First-principles data

r²SCAN + Boltzmann transport gives fcc Cu(111) roughened by a two-layer-high mound of about one monolayer of its own atoms (surface area per cell: 89 Å²) (remark: this method missed its lab check) a diffusivity of surface scattering, 1 - p (0 if perfectly specular) of 0.820 and a dρ/d(1/t) per surface in the thick-film limit of 9.56 μΩ cm nm.

LAK + Boltzmann transport gives hcp Ru(10-11) surface with a single H adatom per surface supercell (termination with the outermost layer 0.34 Å above the one beneath it, 105 Å² surface supercell) (remark: the same calculation in r2SCAN missed its lab check) a diffusivity of surface scattering, 1 - p (0 if perfectly specular) of 0.564, a Δρ·d per surface, thick-film limit, averaged over current directions of 5.07 μΩ cm nm, a surface-scattering contribution to the resistivity–thickness product per surface, thick-film limit, current along [1-210] of 4.46 μΩ cm nm, a surface-scattering contribution to the resistivity–thickness product per surface, thick-film limit, current along [10-1-2] of 5.67 μΩ cm nm, a per-defect diffuse scattering cross section of 4.0 Å² and a resistivity-thickness product increment from surface defects, per unit areal density (1 nm⁻²), referenced to the clean surface of 0.36 μΩ cm nm.